Computed values

clean (001) face of TiSi2 in the C54 structure, C atom (bonded to O and 2 C) of intact adsorbed acetylacetone (enol), at a coverage of 0.64/nm² | PBEsol ΔSCF on r2SCAN+rVV10 geometries (remark: not checked against measurements; the thin slab distorts; the surface is metastable, as it has a lower form) | core-level C 1s binding-energy shift (relative to C bonded to O and 2 C in gaseous Hacac, 1.25, 1.43 and 1.50 Å from its heavy neighbours, after adding the adsorbate-free surface's work function) -2.82 eV
NH2/NH-terminated β-Si3N4(0001) with 6.0 NH2 nm⁻² and 6.0 NH nm⁻², C atom (in CH5GaN; bonded to 3 H and Ga) of the adsorbed product of the step N-GaMe2* + NH3 → N-GaMe(NH2)* + CH4 (earlier: GaMe3 binds at N-H and loses Me as CH4), at a coverage of 0.67/nm² | PBEsol ΔSCF on r2SCAN+rVV10 geometries (remark: not checked against measurements; the product may have lower forms) | C 1s core-level shift relative to C bonded to 3 H and Ga in gas-phase GaMe3 -1.71 eV
α-cristobalite SiO2(101) surface with 4.9 single silanol groups per nm², C atom (in C6H15HfN2; bonded to H, N, C and Hf) of the adsorbed product of the step O-Hf(NEtMe)3* → O-Hf(NEtMe)(NMeCHMe)* + HNEtMe (earlier: Hf(NEtMe)4 binds at O-H and loses NEtMe as HNEtMe), at a coverage of 0.61/nm² | PBEsol ΔSCF on r2SCAN+rVV10 geometries (remark: not checked against measurements; the product may have lower forms) | shift in C 1s core binding energy relative to carbon attached to 2 H, N and another C in Hf(NMeEt)4 gas -1.84 eV
bare Rh(111), C atom (bonded to H, 2 C and Mg; one of 5 alike) of intact adsorbed MgCp2, coverage 1.01 per nm² | RPBE ΔSCF on r2SCAN+rVV10 geometries (remark: not checked against measurements; partly dissociated, with a bond stretched by over 18%; at best metastable, as a reacted form is lower; a charge-transfer final state, so the main line may lie higher) | core-level C 1s binding-energy shift (relative to C bonded to H, 2 C and Mg in gaseous MgCp2, after adding the adsorbate-free surface's work function) -0.60 eV
AlN(0001) slab with a mixed top termination of 75% Al–NH2 and 25% Al–NH3, C atom (bonded to H, O and 2 C) of intact adsorbed AlMe2(OiPr), at a coverage of 1.00/nm² | HSE06 ΔSCF on r2SCAN+rVV10 geometries (remark: not checked against measurements; the slab has an unscreened polarization field) | C 1s binding energy shift relative to C bonded to H, O and 2 C in gas-phase AlMe2(OiPr) -1.55 eV
Si(100)-(2×1), with one F on each dimer atom, C atom (in C2H6In; bonded to 3 H and In; one of 2 alike) of reacted InMe3 (split into C2H6FIn (with F from the slab, with no bond to the surface) and CH3 (on Si)), coverage 0.85 per nm² | r2SCAN ΔSCF on r2SCAN+rVV10 geometries (remark: not checked against measurements; other products may be lower) | C 1s BE shift relative to C coordinated to 3 H and one In in trimethylindium (TMI) vapor 0.41 eV | initial-state part of the C 1s shift (relative to C bonded to 3 H and In in gaseous InMe3) 1.65 eV | final-state (screening) part of the C 1s shift (relative to C bonded to 3 H and In in gaseous InMe3) -1.24 eV
amorphous InGaZnO4 with 6.9 OH per nm², C atom (in C2H6GaO; bonded to 2 H, C and Ga) of the adsorbed product of the step O-GaEt2* + H2O → O-GaEt(OH)* + C2H6 (earlier: GaEt3 binds at O-H and loses Et as C2H6), coverage 0.86 per nm² | HSE06 ΔSCF on r2SCAN+rVV10 geometries (remark: not checked against measurements; one small patch, and a learned potential made the glass; the surface is metastable, as it has a lower form; the product may have lower forms) | core-level C 1s binding-energy shift (relative to C bonded to 2 H, C and Ga in gaseous GaEt3) 0.00 eV
clean (100) surface of TiN, C atom (bonded to 2 H and 2 C; one of 2 alike) of intact adsorbed trimethyl(pyrrolidino)silane, at a coverage of 0.86/nm² | r2SCAN ΔSCF on r2SCAN+rVV10 geometries (remark: not checked against measurements; the hole is probably overscreened in this small cell) | core-level C 1s binding-energy shift (relative to C bonded to 2 H and 2 C in gaseous SiMe3(NC4H8), after adding the adsorbate-free surface's work function) -1.14 eV | final-state (screening) part of the C 1s shift (relative to C bonded to 2 H and 2 C in gaseous SiMe3(NC4H8), after adding the adsorbate-free surface's work function) -1.88 eV
bare RuAl(110), C atom (bonded to 3 H and Pt, and to Ru of the surface) of intact adsorbed Pt(MeCp)Me3, coverage 1.00 per nm² | RPBE ΔSCF on r2SCAN+rVV10 geometries (remark: not checked against measurements; partly dissociated, with a bond stretched by over 18%; at best metastable, as a reacted form is lower) | ΔBE(C 1s) vs. C bonded to 3 H and Pt in MeCpPtMe3(g), after adding the work function Φ of the adsorbate-free surface -0.85 eV
bare m-HfO2(001) surface, C atom (bonded to 3 H and C) of intact adsorbed acetic acid, at a coverage of 0.95/nm² | HSE06 ΔSCF on r2SCAN+rVV10 geometries (remark: not checked against measurements; the surface is metastable, as it has a lower form; at best metastable, as a reacted form is lower; a bond of the surface opens) | C 1s binding energy shift relative to C bonded to 3 H and C in gas-phase AcOH -1.13 eV
pristine Ru(0001), C atom (in C6H6N; bonded to H and 2 C, and to Ru of the surface; C-C 1.43 to 1.44 Å, C-surface Ru 2.49 Å; one of 2 alike) of the adsorbed product of the step aniline → NHPh* + H* (aniline dissociates at a bond to H), at a coverage of 0.99/nm² | PBEsol ΔSCF on r2SCAN+rVV10 geometries (remark: not checked against measurements; the product may have lower forms) | C 1s XPS chemical shift, vacuum-referenced by adding the adsorbate-free surface's work function, with respect to C bound to H and 2 C in gas-phase aniline (1.39 and 1.40 Å from its heavy neighbours) -0.17 eV
bare Mo(110), C atom (bonded to 3 H and C) of intact adsorbed MeCHO, coverage 0.89 per nm² | PBEsol ΔSCF on r2SCAN+rVV10 geometries (remark: not checked against measurements) | core-level C 1s binding-energy shift (relative to C bonded to 3 H and C in gaseous MeCHO, after adding the adsorbate-free surface's work function) -2.06 eV
hydroxylated monoclinic ZrO2(-111) surface (4.5 bridging OH/nm²), C atom (in C5H9O2; bonded to 2 O and C) of reacted tBuCOOH (split into C5H9O2 (on Zr) and H (on O)), at a coverage of 0.75/nm² | PBEsol ΔSCF on r2SCAN+rVV10 geometries (remark: not checked against measurements; other products may be lower; less sure, as electrons probably drifted into a level that the hole pulls down) | core-level C 1s binding-energy shift (relative to C bonded to 2 O and C in gaseous tBuCOOH) -1.56 eV
SiO2/4H-SiC (polar faces, model 2), C atom (bonded to 1 O at 1.46 Å and 3 Si at 1.90 to 1.92 Å; 0.7 Å into the 4H-SiC from the interface at the C face (000-1) of 4H-SiC) in a stack | PBEsol ΔSCF on HSE06 geometries (remark: atoms' shifts narrowly missed their lab check; one small model of the interface) | C 1s chemical shift from the average binding energy in the bulk-like region of the 4H-SiC 1.89 eV | initial-state part of the C 1s XPS chemical shift, measured from the mean peak position inside the 4H-SiC 1.62 eV | ΔBE(C 1s) from final-state screening (vs. 4H-SiC interior average) 0.27 eV
pristine W(110), C atom (bonded to 3 H and S) of intact adsorbed MeSH, at a coverage of 0.88/nm² | PBEsol ΔSCF on r2SCAN+rVV10 geometries (remark: not checked against measurements; at best metastable, as a reacted form is lower) | core-level C 1s binding-energy shift (relative to C bonded to 3 H and S in gaseous MeSH, after adding the adsorbate-free surface's work function) -1.71 eV
surface-hydroxylated (0001) α-Al2O3 (areal density of bridging OH = 15.3 nm⁻²), C atom (in CH3; bonded to 3 H, and to O of the surface) of reacted CH2 (turned into CH3 (with H from the slab, on O)), at a coverage of 0.73/nm² | r2SCAN ΔSCF on r2SCAN+rVV10 geometries (remark: not checked against measurements; other products may be lower) | C 1s binding energy shift relative to C bonded to 4 H in gas-phase CH4 -0.54 eV | initial-state component of the C 1s binding energy shift with respect to C coordinated by 4 H atoms in gaseous CH4 0.96 eV | final-state component ΔE_final of the C 1s shift from C bonded to 4 H in CH4 gas -1.50 eV
pristine Ir(111), C atom (bonded to 3 F and C) of intact adsorbed CF3COOH, at a coverage of 0.98/nm² | PBEsol ΔSCF on r2SCAN+rVV10 geometries (remark: not checked against measurements) | C 1s core-electron binding energy shift (ΔCEBE) from C attached to 3 F and another C in an isolated CF3COOH molecule, with the adsorbate-free slab's work function added -2.48 eV
clean (110) surface of NiAl, C atom (bonded to 3 H and C) of intact adsorbed BuSH, at a coverage of 1.08/nm² | PBEsol ΔSCF on r2SCAN+rVV10 geometries (remark: not checked against measurements; the hole is probably overscreened in this small cell) | core-level C 1s binding-energy shift (relative to C bonded to 3 H and C in gaseous BuSH, after adding the adsorbate-free surface's work function) -0.91 eV
diamond (C), Si_C-H_i associate, charge +1, atom: C with 3 C at 1.52 Å and 1 Si at 1.72 Å, 1.7 Å from the defect | r2SCAN ΔSCF (remark: such values missed their lab check) | C 1s core-level shift relative to the perfect crystal -0.54 eV | initial-state component of the carbon 1s XPS chemical shift, referenced to the defect-free host -0.61 eV | core-hole screening component of the carbon 1s XPS chemical shift vs. the defect-free crystal 0.07 eV
β-Ga2O3, C_O-C_O associate, charge +2, on the O site with 3 Ga at 1.84 to 1.94 Å, atom: C with 1 C at 1.25 Å and 1 Ga at 2.01 Å, part of the defect | r2SCAN ΔSCF (remark: such values missed their lab check; less sure, as charge may have moved towards the hole) | C 1s core-level shift with respect to the carbon interstitial in the +4 charge state -6.94 eV | final-state component of the C 1s CLS (vs. C_i with q = +4) -0.90 eV